Calculated properties

Compound, Space group, Case, Functional, Computed band gap Eg [eV], lab value
FeWS2Se2, C2/m, -, PBEsol+SOC, 0.0, -
As2SSe2, R-3m, external pressure of 4 GPa, PBEsol+D3(BJ), 0.0, "As2SSe2 (amorphous) at ambient pressure: optical gap 1.62 eV (298 K, glass; edge at 15% transmission, 0.178 cm thick (absorption about 8 cm-1), optical transmission)"
LiLuCl4, I41/a, "(100) biaxial strain, ε = +2.4%", mTASK, 7.0, -
Fe7Ge, I4/mmm, -, HSE06, 0.0, -
HfTi3Si2Ge2, Pm, -, rev-vdW-DF2, 0.0, -
Ba2CaS3, P-3m1, on the lattice of Ba2SrS3, PBEsol+D3(BJ), 2.1, -
TiAgAl3, P3m1, at 20 GPa, LAK, 0.0, -
Ti3Se2Te4, P-6m2, -, optB86b-vdW, 0.0, -